Calculated properties

| Compound | Space group | Case | Method | Remark | S 2p initial-state CLS vs. S_O (q = 0) [eV] |
|---|---|---|---|---|---|
| alpha-quartz silicon(IV) oxide | P3221 | S_O-S_O associate, charge +2, atom: S with 1 S at 2.13 Å and 2 Si at 2.21 to 2.32 Å, part of the defect | r2SCAN ΔSCF | such values missed their lab check, which had only other elements | 4.78 |